First-principles data

| crystal | space group | theory | surface energy weighted by Wulff facet area fractions [J m-2] | area fraction of the dominant facet family in the Wulff shape [%] | ECS flatness | equilibrium crystal shape (ECS) elongation | sphericity (Wulff construction) | E_f of a 5 nm nanoparticle [eV/atom] |
|---|---|---|---|---|---|---|---|---|
| NaCo4Be2As2 | P4/mmm | r2SCAN meta-GGA | 0.82 | 52 | 2.74 | 1 | 0.79 | -0.060 |
| CoPt3 | Cmmm | r2SCAN meta-GGA | 1.54 | 57 | 1.14 | 1.23 | 0.88 | 0.126 |